First-principles data

* Ge3C [P3m1, #156], -1.2% biaxial strain in the (10-10) plane: GFN1-xTB (tight binding) DOS near E_F (about ±0.2 eV) 0.083 states/eV per atom, energy difference ΔE with respect to the unstrained lattice 2.588 meV/atom, average in-plane normal stress (+ tensile, − compressive) -1.766 GPa